Formula	Space group	Method	Theoretical band gap [eV]
ScPt3Ga3	R-3	HISS	0.00